With DFT-r2SCAN, we obtain for Sr2Pt3AuGa4 (space group P-4m2) a mean atoms-in-molecules (AIM) charge on Sr of 1.45 e, a mean atoms-in-molecules (AIM) charge on Pt of -1.31 e, a mean atoms-in-molecules (AIM) charge on Au of -0.83 e and a mean atoms-in-molecules (AIM) charge on Ga of 0.46 e. With r²SCAN+U, we obtain for YMg30CrO32 (space group P4/mmm) a mean atoms-in-molecules (AIM) charge on Y of 2.12 e, a mean atoms-in-molecules (AIM) charge on Mg of 1.74 e, a mean atoms-in-molecules (AIM) charge on Cr of 0.89 e and a mean atoms-in-molecules (AIM) charge on O of -1.73 e. With DFT-r2SCAN, we obtain for RbMoO2F3 (space group Imma) a mean atoms-in-molecules (AIM) charge on Rb of 0.94 e, a mean atoms-in-molecules (AIM) charge on Mo of 2.91 e, a mean atoms-in-molecules (AIM) charge on O of -0.85 e and a mean atoms-in-molecules (AIM) charge on F of -0.71 e. With DFT-r2SCAN, we obtain for MgPaSbO6 (space group P-31c) a mean atoms-in-molecules (AIM) charge on Mg of 1.76 e, a mean atoms-in-molecules (AIM) charge on Pa of 3.09 e, a mean atoms-in-molecules (AIM) charge on Sb of 3.08 e and a mean atoms-in-molecules (AIM) charge on O of -1.32 e.